DFT results

| crystal | symmetry | functional | result |
|---|---|---|---|
| Ag2ZnSiO4 | P21/c | r²SCAN | G-modulus 23 GPa; Young's modulus of elasticity 64 GPa |
| YTc2 | C2/c, #15 | r²SCAN | bulk modulus K 153 GPa |